Within SevenNet-0 (machine-learned potential), trigonal AgCuCl$_{2}$ (space group No. 156) is found to have a minimum optical phonon frequency ω$_{min}$ at the Γ point (imaginary modes negative) of 28.56 cm-1. Within MACE-MPA-0 (machine-learned potential), monoclinic Ni$_{2}$Cu$_{2}$Al$_{3}$ (space group No. 12) is found to have a minimum optical phonon frequency ω$_{min}$ at the Γ point (imaginary modes negative) of 115.3 cm-1. Within MACE-MPA-0 (machine-learned potential), monoclinic VMoPt$_{4}$ (space group No. 12) is found to have a minimum optical phonon frequency ω$_{min}$ at the Γ point (imaginary modes negative) of 73.57 cm-1. Within MACE-MPA-0 (machine-learned potential), monoclinic TiWAl$_{6}$ (space group No. 12) is found to have a minimum optical phonon frequency ω$_{min}$ at the Γ point (imaginary modes negative) of 145.1 cm-1. Within MACE-MPA-0 (machine-learned potential), monoclinic Co$_{2}$InSb (space group No. 12) is found to have a minimum optical phonon frequency ω$_{min}$ at the Γ point (imaginary modes negative) of 67.58 cm-1. VMnSi4 (space group C2/m) was studied in MACE-MPA-0 (machine-learned potential), where its minimum optical phonon frequency ω$_{min}$ at the Γ point (imaginary modes negative) equals 210.0 cm-1. monoclinic ordered GeS$_{0.2}$Te$_{0.8}$ (space group No. 8) was studied in PET-OMat-S (machine-learned potential), where its minimum optical phonon frequency ω$_{min}$ at the Γ point (imaginary modes negative) equals 39.01 cm-1. orthorhombic GdY$_{5}$ (space group No. 38) was studied in SevenNet-l3i5 (machine-learned potential), where its minimum optical phonon frequency ω$_{min}$ at the Γ point (imaginary modes negative) equals 45.84 cm-1. Within GGA-PBEsol, IrCuAl2 (space group P4/mmm) is found to have a minimum optical phonon frequency ω$_{min}$ at the Γ point (imaginary modes negative) of 122.8 cm-1. Within PET-OMat-S (machine-learned potential), orthorhombic CrTaO$_{4}$ (space group No. 65) is found to have a minimum optical phonon frequency ω$_{min}$ at the Γ point (imaginary modes negative) of 43.55 cm-1. Within GGA-PBEsol, trigonal Pt$_{2}$NiCuAl$_{5}$ (space group No. 156) is found to have a minimum optical phonon frequency ω$_{min}$ at the Γ point (imaginary modes negative) of 56.80 cm-1. Within MACE-MPA-0 (machine-learned potential), rhombohedral Y$_{2}$CSe (space group No. 166) is found to have a minimum optical phonon frequency ω$_{min}$ at the Γ point (imaginary modes negative) of 130.5 cm-1. orthorhombic SnSi$_{4}$CGe$_{4}$ (space group No. 44) was studied in GGA-PBE, where its minimum optical phonon frequency ω$_{min}$ at the Γ point (imaginary modes negative) equals 46.66 cm-1. Within MACE-MPA-0 (machine-learned potential), Hf2CO (space group R-3m) is found to have a minimum optical phonon frequency ω$_{min}$ at the Γ point (imaginary modes negative) of 95.31 cm-1. Within GGA-PBEsol, orthorhombic ZrTiN (space group No. 65) is found to have a minimum optical phonon frequency ω$_{min}$ at the Γ point (imaginary modes negative) of 74.66 cm-1. Within PET-OMat-S (machine-learned potential), monoclinic AuCu$_{4}$Al$_{5}$ (space group No. 8) is found to have a minimum optical phonon frequency ω$_{min}$ at the Γ point (imaginary modes negative) of 75.59 cm-1. Within SevenNet-l3i5 (machine-learned potential), trigonal SrZnAlSi$_{2}$ (space group No. 156) is found to have a minimum optical phonon frequency ω$_{min}$ at the Γ point (imaginary modes negative) of 73.21 cm-1. monoclinic HfSnS$_{2}$Se$_{2}$ (space group No. 6) was studied in PET-OMat-S+D3(BJ) (machine-learned potential), where its minimum optical phonon frequency ω$_{min}$ at the Γ point (imaginary modes negative) equals 46.86 cm-1. Within PET-OMat-S (machine-learned potential), orthorhombic Ta$_{2}$CSe (space group No. 44) is found to have a minimum optical phonon frequency ω$_{min}$ at the Γ point (imaginary modes negative) of 88.59 cm-1. Within PET-OMat-S (machine-learned potential), monoclinic Ta$_{2}$NbGe$_{3}$Si$_{3}$ (space group No. 5) is found to have a minimum optical phonon frequency ω$_{min}$ at the Γ point (imaginary modes negative) of 99.27 cm-1. monoclinic ordered SnS$_{0.75}$Se$_{1.25}$ (space group No. 6) was studied in PET-OMAD-S+D3(BJ) (machine-learned potential), where its minimum optical phonon frequency ω$_{min}$ at the Γ point (imaginary modes negative) equals 43.70 cm-1. rhombohedral Hf$_{2}$Zr$_{2}$N$_{3}$ (space group No. 160) was studied in GGA-PBE, where its minimum optical phonon frequency ω$_{min}$ at the Γ point (imaginary modes negative) equals 36.21 cm-1. Within GGA-PBE, L10 NiPd (space group No. 123) is found to have a minimum optical phonon frequency ω$_{min}$ at the Γ point (imaginary modes negative) of 180.4 cm-1. orthorhombic AlNbO$_{4}$ (space group No. 60) was studied in GGA-PBEsol, where its minimum optical phonon frequency ω$_{min}$ at the Γ point (imaginary modes negative) equals 94.74 cm-1.